Calculated properties

[PBEsol on HSE06 geometries] monoclinic HfO2 in P21/c, La on Hf's site next to S on O's site, charge 0, spin 1/2, on the O site with 3 Hf at a mean 2.08 Å, about C1 symmetry, nucleus: La with 6 O at 2.24 to 2.45 Å and 1 S at 2.94 Å, part of the defect, 2.94 Å from the atom with the most spin (remark: this charge is never the stable one): Voronoi spin population of the atom = 0.027 electrons